- MoCs₂I₃Br₃ in P3m1, No. 156, superlattice with a 1 + 1 repeat: HSE06 largest on-site spin moment 1.784 μB
- LiEuTeF in P4/nmm, No. 129: PBEsol0 largest on-site spin moment 6.861 μB
- sodium zinc iron fluoride Na₂ZnFeF₆ in C2/m, No. 12, superlattice with a 1 + 1 repeat: PBEsol largest on-site spin moment 3.545 μB
- magnesium manganese selenide MgMnSe₂ in P4/mmm, No. 123, superlattice with a 3 + 3 repeat: HSE06 (remark: not the ground state) largest on-site spin moment 4.554 μB